Relaxed structures from a DFT study of interstitial C at the threading screw (c-type) dislocation in AlN (P63mc)

They can include metastable forms and reference structures, such as a clean host or a free molecule. Learned potentials proposed many of the starting structures, and made any amorphous part.

The defect in the dipole's cell (Al336CN336), relaxed in r2SCAN:
673
Lattice="17.0646 -18.8737 2.4891 20.2065 18.8737 -2.4891 0 0 9.9566" pbc="T T T"
N 17.377 11.671 -1.356
N 26.648 11.682 -1.41
N 15.836 14.344 -1.37
N 20.466 11.683 -1.221
N 23.558 11.691 -1.239
N 18.924 14.391 -1.143
N 22.02 14.397 -1.075
Al 14.227 9.892 -1.04
Al 26.667 9.882 -0.855
Al 15.793 12.55 -0.867
Al 15.793 7.221 -0.829
Al 17.347 9.881 -0.781
N 20.471 17.101 -0.849
Al 25.099 7.197 -0.713
Al 20.45 9.881 -0.658
Al 23.556 9.888 -0.682
Al 18.904 12.574 -0.652
Al 25.122 12.578 -0.677
Al 18.889 7.187 -0.643
Al 21.995 7.189 -0.603
Al 22.012 12.58 -0.589
Al 17.348 15.26 -0.577
Al 17.333 4.501 -0.549
Al 23.544 4.496 -0.473
Al 20.434 4.495 -0.444
Al 20.464 15.271 -0.431
Al 18.884 1.805 -0.214
Al 21.983 1.803 -0.188
N 4.918 4.512 -0.127
Al 32.908 0.785 0.016
Al 1.826 0.882 0.049
C 30.26 1.474 -0.004
Al 23.508 -0.886 0.15
Al 4.912 0.884 0.067
Al 36.003 0.866 0.063
N 7.982 4.623 0.083
Al 14.112 -0.927 0.205
Al 7.947 0.928 0.237
N 9.335 2.083 0.166
N 32.739 4.45 0.225
Al 26.558 -0.906 0.337
N 9.597 7.217 0.392
Al 15.766 -3.586 0.502
Al 25.076 -3.585 0.538
Al 6.458 3.6 0.463
N 11.155 9.904 0.531
N 11.07 -4.509 0.606
N 29.776 -4.498 0.643
Al 29.66 -1.287 0.571
N 11.156 4.512 0.58
Al 11.06 1.5 0.671
Al 12.668 -3.535 0.831
N 29.638 4.57 0.765
Al 7.98 6.357 0.796
N 12.705 7.209 0.751
Al 26.614 -6.314 0.885
Al 28.101 -3.688 0.936
Al 9.447 3.779 0.872
N 28.151 7.224 0.917
N 14.256 9.899 0.861
N 31.44 -1.89 0.956
N 12.866 1.964 1.036
N 26.622 9.889 1.044
N 15.815 12.586 1.028
N 7.985 -4.489 1.055
N 14.272 4.554 1.095
N 15.808 7.208 1.071
N 17.359 9.889 1.117
Al 11.135 -6.291 1.189
Al 29.739 -6.286 1.245
N 9.57 -1.738 1.217
N 30.506 1.961 1.25
Al 31.216 3.716 1.173
N 26.553 4.541 1.204
Al 11.114 6.31 1.158
N 25.053 7.209 1.183
N 20.446 9.888 1.241
N 23.532 9.901 1.217
N 18.913 12.593 1.246
N 25.093 12.599 1.225
Al 9.573 -8.995 1.341
N 4.912 -4.478 1.336
Al 29.738 6.343 1.331
N 18.889 7.177 1.256
N 21.977 7.185 1.298
Al 12.669 9.003 1.304
N 22.002 12.599 1.31
N 17.375 15.295 1.315
N 17.33 4.47 1.35
N 23.503 4.485 1.427
Al 14.223 11.69 1.445
Al 9.572 -3.619 1.509
Al 31.312 -3.616 1.52
N 6.442 -1.776 1.515
N 34.416 -1.768 1.546
N 27.806 1.852 1.512
N 20.419 4.472 1.456
Al 28.208 9.004 1.496
N 20.467 15.298 1.467
Al 8.021 -6.302 1.558
N 3.366 -1.772 1.641
N 15.753 1.744 1.587
N 24.953 1.78 1.649
Al 12.695 3.683 1.556
Al 14.228 6.344 1.57
Al 15.782 9.004 1.608
N 18.853 1.765 1.687
N 21.934 1.77 1.713
Al 28.104 3.68 1.732
Al 26.624 6.338 1.696
Al 25.091 8.998 1.74
Al 17.346 11.675 1.72
Al 26.652 11.66 1.674
Al 15.798 14.358 1.68
Al 17.323 6.293 1.815
Al 18.889 8.982 1.794
Al 21.994 8.988 1.842
Al 23.555 11.686 1.84
Al 6.477 -3.61 1.908
N 1.82 0.924 1.948
Al 15.758 3.603 1.919
Al 20.43 6.289 1.927
Al 23.532 6.3 1.894
Al 20.453 11.677 1.854
Al 18.908 14.365 1.932
N 17.291 -0.936 2.002
N 20.407 -0.929 2.003
N 4.914 0.931 1.971
N 35.988 0.934 1.952
N 32.851 0.953 1.971
Al 25.058 3.614 2.025
Al 22.014 14.374 2.002
Al 3.368 -3.602 2.054
N 14.087 -0.982 2.125
N 23.502 -0.932 2.055
Al 32.781 -0.924 2.113
N 7.951 0.94 2.101
Al 18.864 3.596 2.09
Al 21.966 3.599 2.123
Al 7.896 -0.887 2.211
N 26.544 -0.919 2.209
Al 10.684 -0.723 2.197
Al 14.122 0.944 2.194
Al 29.222 0.928 2.183
Al 20.469 17.064 2.223
N 18.867 -14.377 2.306
N 18.866 -3.618 2.27
N 21.98 -3.617 2.293
Al 1.815 -0.91 2.335
Al 4.907 -0.91 2.314
Al 35.971 -0.91 2.294
N 29.501 -0.817 2.317
Al 17.297 0.905 2.349
N 15.721 -14.389 2.398
N 20.427 -6.299 2.444
N 15.75 -3.624 2.397
N 25.095 -3.617 2.443
Al 20.397 0.904 2.394
Al 23.463 0.906 2.409
Al 26.422 0.913 2.385
N 10.973 0.995 2.43
N 6.476 3.624 2.369
N 17.308 -11.698 2.504
N 20.425 -11.679 2.472
N 18.871 -8.995 2.518
N 21.98 -8.976 2.549
N 17.316 -6.307 2.497
N 23.545 -6.298 2.54
N 23.524 -11.638 2.594
N 15.762 -9.013 2.635
Al 3.368 1.784 2.645
N 14.187 -11.698 2.699
N 25.103 -8.98 2.729
N 14.209 -6.346 2.699
N 12.64 -3.687 2.736
Al 15.735 -1.774 2.736
Al 18.857 -1.788 2.68
Al 21.96 -1.789 2.707
Al 34.417 1.764 2.674
N 9.552 3.7 2.73
N 8.025 6.332 2.696
Al 17.314 -15.299 2.837
Al 20.425 -15.293 2.829
N 26.658 -6.296 2.785
N 28.2 -3.619 2.811
Al 25.048 -1.787 2.837
Al 6.443 1.788 2.756
N 12.642 -8.998 2.899
Al 20.425 -4.483 2.924
Al 4.912 4.489 2.948
Al 14.181 -15.321 3.001
Al 18.876 -12.6 3.017
N 11.067 -11.676 3.03
Al 17.325 -4.486 2.975
Al 23.531 -4.482 3.012
Al 9.492 1.854 3.031
N 31.293 3.814 3.022
Al 15.769 -12.611 3.127
Al 21.973 -12.582 3.066
Al 17.332 -9.908 3.142
Al 20.428 -9.888 3.102
Al 18.881 -7.19 3.074
Al 21.977 -7.175 3.1
N 11.088 -6.307 3.089
N 29.783 -6.264 3.146
Al 28.185 -1.753 3.102
N 11.155 6.282 3.059
Al 23.518 -9.861 3.216
N 9.533 -8.989 3.239
Al 15.79 -7.214 3.199
Al 14.243 -4.546 3.183
Al 31.261 1.979 3.213
Al 7.978 4.529 3.214
N 29.712 6.354 3.227
N 12.706 8.975 3.205
Al 14.227 -9.903 3.332
Al 25.08 -7.179 3.274
Al 26.623 -4.482 3.28
Al 12.729 -1.964 3.322
Al 32.938 4.575 3.316
N 14.27 11.667 3.344
Al 12.658 -12.597 3.393
N 9.432 -3.726 3.379
N 31.343 -3.522 3.44
N 28.182 9.009 3.396
Al 26.634 -9.866 3.465
Al 12.682 -7.207 3.487
N 7.96 -6.329 3.459
N 12.662 3.521 3.453
N 14.243 6.27 3.465
Al 9.564 7.201 3.462
N 15.807 8.97 3.507
Al 11.123 -9.892 3.647
Al 28.19 -7.171 3.569
N 28.054 3.784 3.59
N 26.59 6.356 3.597
N 25.074 9.004 3.64
Al 11.123 9.895 3.611
N 17.385 11.653 3.616
N 26.636 11.677 3.575
N 15.879 14.322 3.567
Al 11.105 -4.518 3.671
Al 29.726 -4.469 3.717
Al 11.07 4.501 3.679
N 17.341 6.263 3.714
N 18.908 8.963 3.693
N 21.997 8.978 3.743
N 23.555 11.697 3.74
Al 9.569 -7.207 3.85
N 6.438 -3.575 3.817
N 10.972 -1.372 3.799
N 29.578 1.437 3.842
N 15.776 3.558 3.81
Al 29.707 4.586 3.848
N 20.437 6.267 3.827
N 23.524 6.281 3.796
Al 12.658 7.193 3.841
N 20.472 11.673 3.754
N 18.952 14.36 3.83
N 25.055 3.588 3.935
Al 14.225 9.879 3.941
N 22.032 14.394 3.903
N 3.351 -3.572 3.954
N 32.848 -0.841 4.048
N 18.874 3.568 3.989
N 21.968 3.57 4.023
Al 28.196 7.23 4.001
N 7.916 -0.866 4.059
N 14.111 0.862 4.108
Al 14.188 4.485 4.15
Al 15.769 7.186 4.149
Al 26.654 9.887 4.129
Al 15.809 12.533 4.103
N 20.511 17.088 4.123
Al 7.974 -4.593 4.172
Al 9.296 -2.056 4.199
N 1.816 -0.878 4.233
N 4.897 -0.875 4.213
N 35.99 -0.872 4.187
N 17.296 0.871 4.241
Al 17.343 9.864 4.196
Al 31.331 -1.86 4.327
N 20.41 0.875 4.293
N 23.501 0.876 4.311
N 26.547 0.899 4.252
Al 12.437 1.76 4.26
Al 26.577 4.616 4.318
Al 18.878 7.179 4.333
Al 25.071 7.23 4.272
Al 20.447 9.875 4.32
Al 23.546 9.898 4.298
Al 18.914 12.553 4.326
Al 25.12 12.585 4.302
Al 4.909 -4.501 4.415
Al 27.948 2.079 4.374
Al 17.302 4.489 4.427
Al 21.983 7.191 4.377
Al 22.013 12.579 4.39
Al 17.39 15.214 4.396
N 3.401 1.813 4.544
Al 20.419 4.493 4.534
Al 23.519 4.505 4.504
Al 20.481 15.261 4.544
N 15.801 -1.83 4.632
N 18.888 -1.816 4.578
N 22.002 -1.813 4.608
Al 34.424 -1.824 4.57
Al 15.694 1.799 4.606
N 34.485 1.839 4.568
N 17.318 -15.258 4.736
N 20.432 -15.259 4.73
Al 3.363 -1.808 4.725
Al 6.445 -1.808 4.651
N 25.149 -1.807 4.739
N 6.532 1.812 4.658
N 20.443 -4.5 4.825
Al 18.847 1.803 4.758
Al 21.957 1.806 4.799
Al 25.039 1.82 4.777
N 14.188 -15.24 4.893
N 18.881 -12.577 4.917
N 17.332 -4.512 4.874
N 23.57 -4.495 4.916
N 9.712 1.86 4.888
N 4.947 4.503 4.851
N 15.764 -12.576 5.026
N 21.99 -12.566 4.967
N 17.331 -9.9 5.042
N 20.439 -9.882 5.003
N 18.886 -7.197 4.974
N 21.999 -7.183 5.001
N 28.389 -1.807 5.024
Al 1.844 0.884 5.026
Al 36.027 0.883 5.02
Al 17.336 -17.091 5.127
N 23.547 -9.867 5.115
N 15.791 -7.232 5.097
N 14.269 -4.621 5.079
Al 17.342 -0.887 5.075
Al 20.438 -0.889 5.08
Al 23.555 -0.885 5.134
Al 4.951 0.882 5.056
Al 33.01 0.886 5.099
N 8.062 4.52 5.105
N 14.214 -9.876 5.229
N 25.117 -7.189 5.173
N 26.699 -4.499 5.174
N 12.913 -2.082 5.156
Al 14.303 -0.93 5.232
Al 8.142 0.923 5.165
N 32.941 4.625 5.192
N 12.659 -12.522 5.283
Al 18.889 -3.582 5.35
Al 26.746 -0.897 5.258
N 31.556 2.044 5.302
Al 18.88 -14.395 5.383
N 26.668 -9.881 5.363
N 12.652 -7.209 5.389
Al 21.994 -3.581 5.371
N 9.611 7.201 5.36
Al 15.776 -14.402 5.47
N 11.092 -9.881 5.546
N 28.236 -7.196 5.468
Al 20.437 -6.278 5.523
Al 15.793 -3.6 5.463
Al 25.108 -3.573 5.532
Al 6.484 3.583 5.458
N 11.156 9.887 5.51
Al 17.336 -11.701 5.583
Al 20.43 -11.687 5.55
Al 18.886 -8.989 5.595
Al 21.98 -8.972 5.63
Al 17.343 -6.29 5.571
Al 23.542 -6.273 5.621
N 11.092 -4.507 5.571
N 29.834 -4.511 5.614
Al 29.86 1.195 5.59
N 11.178 4.505 5.572
Al 23.516 -11.663 5.681
Al 15.801 -9.005 5.715
Al 11.187 -1.505 5.653
N 29.707 4.554 5.721
N 12.702 7.192 5.737
Al 14.244 -11.668 5.77
Al 25.085 -8.976 5.807
N 9.54 -7.199 5.75
Al 14.272 -6.353 5.792
Al 9.582 3.53 5.794
Al 8.02 6.299 5.767
N 14.259 9.879 5.84
Al 26.646 -6.278 5.857
Al 12.802 -3.778 5.865
Al 28.228 -3.541 5.855
Al 31.401 3.807 5.872
N 28.177 7.216 5.902
Al 12.683 -8.995 5.978
N 9.38 -1.964 6.011
N 14.26 4.482 6.032
N 15.804 7.183 6.045
N 26.64 9.902 6.028
N 15.848 12.533 6.003
Al 11.125 -11.67 6.112
N 7.973 -4.551 6.075
Al 11.112 6.288 6.149
N 17.368 9.864 6.094
Al 11.134 -6.305 6.154
Al 29.742 -6.291 6.23
N 31.504 -1.903 6.191
N 12.673 1.731 6.202
N 26.625 4.512 6.218
N 18.896 7.169 6.234
N 25.076 7.199 6.171
N 20.455 9.879 6.221
N 23.543 9.898 6.198
N 18.929 12.572 6.227
N 25.108 12.607 6.201
Al 9.573 -8.988 6.316
N 4.913 -4.47 6.314
N 28.203 1.851 6.261
N 17.335 4.471 6.329
Al 29.769 6.322 6.308
N 21.989 7.177 6.278
Al 12.671 8.989 6.284
N 22.014 12.595 6.29
N 17.408 15.251 6.303
N 20.436 4.467 6.435
N 23.537 4.468 6.406
Al 14.235 11.67 6.416
N 20.487 15.289 6.445
Al 9.55 -3.682 6.538
Al 31.357 -3.722 6.534
N 34.544 -1.847 6.458
N 6.493 -1.746 6.547
N 15.807 1.771 6.51
Al 12.674 3.614 6.486
Al 14.223 6.297 6.524
Al 28.222 9.003 6.475
Al 8.014 -6.339 6.561
N 3.391 -1.77 6.625
Al 15.783 8.984 6.582
N 18.885 1.767 6.659
N 21.991 1.767 6.698
N 25.121 1.755 6.669
Al 28.221 3.634 6.699
Al 26.655 6.324 6.687
Al 25.108 8.999 6.721
Al 17.364 11.647 6.701
Al 26.678 11.688 6.652
Al 15.845 14.286 6.687
Al 30.108 -0.893 6.783
Al 17.327 6.29 6.793
Al 18.898 8.972 6.773
Al 22.004 8.982 6.821
Al 20.467 11.668 6.835
Al 23.571 11.687 6.818
Al 6.485 -3.603 6.887
N 33.152 0.798 6.937
N 1.858 0.922 6.925
N 36.066 0.91 6.921
Al 15.768 3.606 6.897
Al 20.439 6.285 6.906
Al 23.548 6.291 6.874
Al 18.934 14.346 6.913
N 17.361 -17.056 7.023
Al 3.377 -3.6 7.036
N 17.34 -0.934 6.98
N 20.443 -0.927 6.98
N 23.564 -0.93 7.028
N 4.964 0.932 6.95
Al 25.106 3.603 7.017
Al 22.033 14.371 6.981
Al 33.057 -1.006 7.116
N 14.297 -0.946 7.097
N 8.165 0.979 7.086
Al 18.877 3.597 7.065
Al 21.989 3.596 7.106
N 26.752 -0.969 7.166
Al 8.123 -0.944 7.159
Al 11.575 0.706 7.186
Al 14.357 0.881 7.206
Al 20.501 17.055 7.208
N 18.892 -14.374 7.284
N 18.884 -3.615 7.25
N 21.998 -3.614 7.27
Al 1.844 -0.912 7.314
Al 4.949 -0.908 7.298
Al 36.034 -0.932 7.274
Al 17.343 0.907 7.322
Al 26.744 0.929 7.306
N 15.777 -14.369 7.373
N 20.437 -6.299 7.423
N 15.775 -3.626 7.369
N 25.119 -3.614 7.428
N 11.27 -1.011 7.42
Al 20.436 0.906 7.37
Al 23.554 0.908 7.385
Al 31.612 1.711 7.419
N 6.499 3.621 7.354
N 17.327 -11.688 7.484
N 20.44 -11.682 7.452
N 18.881 -8.994 7.496
N 21.991 -8.984 7.529
N 17.328 -6.306 7.473
N 23.553 -6.297 7.52
N 23.55 -11.671 7.578
N 15.777 -8.996 7.616
Al 3.401 1.784 7.62
N 14.226 -11.645 7.672
N 25.107 -8.993 7.704
N 14.227 -6.331 7.692
N 12.698 -3.704 7.724
Al 18.889 -1.786 7.661
Al 21.996 -1.783 7.681
Al 34.554 1.742 7.696
Al 6.519 1.772 7.692
N 31.316 3.572 7.747
N 9.611 3.683 7.7
N 8.038 6.342 7.658
Al 17.345 -15.295 7.818
Al 20.446 -15.294 7.808
N 26.662 -6.324 7.751
N 28.234 -3.676 7.751
Al 15.809 -1.79 7.758
Al 25.119 -1.766 7.781
N 12.65 -8.985 7.879
Al 20.438 -4.482 7.902
Al 4.924 4.482 7.93
Al 14.251 -15.289 7.978
Al 18.889 -12.598 7.996
Al 21.986 -12.592 8.048
N 11.095 -11.665 8.017
Al 17.341 -4.489 7.95
Al 23.543 -4.477 7.993
Al 12.757 -1.859 8.027
N 11.16 6.305 8.05
Al 15.787 -12.594 8.099
Al 17.341 -9.901 8.122
Al 20.435 -9.89 8.081
Al 18.888 -7.189 8.052
Al 21.985 -7.179 8.078
N 11.093 -6.282 8.055
N 29.782 -6.304 8.132
Al 8.007 4.543 8.144
Al 23.529 -9.882 8.193
N 9.54 -8.973 8.218
Al 15.803 -7.205 8.187
Al 25.081 -7.192 8.248
Al 14.274 -4.529 8.211
Al 26.635 -4.518 8.226
N 29.736 6.253 8.206
N 12.709 8.989 8.183
Al 14.244 -9.876 8.316
Al 28.137 -1.914 8.277
Al 9.525 1.962 8.289
Al 32.866 4.445 8.26
N 14.265 11.677 8.317
Al 12.718 -12.528 8.398
Al 26.635 -9.883 8.441
N 31.43 -3.739 8.4
N 9.585 -3.525 8.435
N 12.816 3.722 8.356
N 14.283 6.328 8.425
Al 9.566 7.206 8.446
N 28.194 8.978 8.373
Al 12.686 -7.195 8.462
N 8.002 -6.273 8.456
N 29.882 -1.242 8.542
N 15.816 8.993 8.483
Al 11.128 -9.881 8.626
Al 28.187 -7.191 8.552
N 28.167 3.524 8.609
Al 11.143 4.518 8.638
N 26.631 6.282 8.578
N 25.091 8.984 8.617
Al 11.121 9.895 8.589
Al 11.177 -4.501 8.669
Al 29.753 -4.512 8.701
N 17.353 6.275 8.695
N 18.911 8.971 8.674
N 22.002 8.977 8.721
Al 9.587 -7.19 8.84
N 6.47 -3.561 8.778
N 11.281 1.365 8.779
N 15.808 3.572 8.807
Al 29.796 4.455 8.812
N 20.446 6.269 8.805
N 23.537 6.271 8.771
Al 12.676 7.211 8.807
N 3.373 -3.574 8.935
N 25.078 3.565 8.908
N 33.039 -0.96 8.962
N 18.894 3.569 8.964
N 21.985 3.57 9.003
Al 28.219 7.187 8.978
Al 8.056 -4.487 9.13
Al 31.528 -1.999 9.079
N 8.135 -0.863 9.073
N 14.334 0.862 9.052
Al 14.271 4.594 9.149
Al 9.805 -1.762 9.23
N 1.843 -0.881 9.213
N 4.954 -0.874 9.191
N 36.029 -0.894 9.178
N 26.668 0.842 9.206
N 17.353 0.872 9.221
N 31.287 1.257 9.168
Al 12.955 2.055 9.182
N 20.433 0.874 9.267
N 23.531 0.87 9.273
Al 26.653 4.509 9.275
Al 4.942 -4.492 9.39
N 3.371 1.814 9.518
Al 34.489 -1.866 9.602
Al 6.553 -1.801 9.568
N 18.857 -1.815 9.561
N 21.969 -1.816 9.58
N 6.452 1.829 9.586
Al 15.803 1.805 9.648
Al 28.188 1.832 9.618
N 34.43 1.789 9.584
N 17.331 -15.262 9.72
N 20.446 -15.259 9.708
Al 3.401 -1.808 9.697
N 15.722 -1.816 9.659
N 25.059 -1.819 9.678
Al 25.102 1.798 9.707
N 20.425 -4.501 9.803
N 14.216 -15.29 9.877
N 18.88 -12.576 9.896
N 21.993 -12.571 9.947
N 17.304 -4.506 9.853
N 23.542 -4.505 9.892
N 12.541 -1.863 9.885
N 15.76 -12.585 10.001
N 17.32 -9.895 10.022
N 20.433 -9.883 9.981
N 18.873 -7.196 9.954
N 21.987 -7.187 9.978
Al 17.379 -17.096 10.108
N 23.541 -9.873 10.09
N 15.762 -7.209 10.084
N 25.096 -7.211 10.148
N 26.628 -4.575 10.127
N 14.188 -4.524 10.102
N 27.986 -2.011 10.107
Al 17.303 -0.885 10.064
Al 20.414 -0.888 10.058
N 14.202 -9.896 10.216
N 12.651 -12.596 10.299
N 26.665 -9.881 10.343
Al 18.87 -3.583 10.327
Al 21.975 -3.582 10.348
Al 18.887 -14.395 10.362
N 12.636 -7.208 10.36
Al 15.776 -14.406 10.451
Al 20.43 -11.688 10.529
N 11.088 -9.904 10.524
N 28.223 -7.198 10.454
Al 20.427 -6.279 10.501
Al 17.329 -11.701 10.56
Al 18.879 -8.989 10.574
Al 21.975 -8.975 10.606
Al 17.328 -6.286 10.555
Al 23.529 -6.28 10.595
Al 23.521 -11.666 10.651
Al 15.783 -9 10.696
N 9.544 -7.2 10.737
Al 14.233 -11.7 10.759
Al 25.075 -8.986 10.784
Al 14.228 -6.303 10.764
Al 12.675 -8.997 10.956
Al 11.119 -11.7 11.089
N 17.335 -17.065 12.006
